DFT results

formula, system, theory, remark, stretching force constant between K and N (the nearest N among the neighbors of K and of its starting site) [eV/Å²], stretching force constant between K and N (the 2nd nearest N among the neighbors of K and of its starting site) [eV/Å²], stretching force constant between K and N (the 3rd to 4th nearest N among the neighbors of K and of its starting site) [eV/Å²], stretching force constant between K and N (the 5th nearest N among the neighbors of K and of its starting site) [eV/Å²]
β-Si3N4, "K atom occupying a Si lattice site, q = -3, off-site relaxation to a geometry resembling K_i + neighboring vacancy", DFT-PBEsol, "its small supercell probably lowers the symmetry; rough, as a distortion around the defect is nearly unstable", 4.1, 2.6, 1.4, -0.1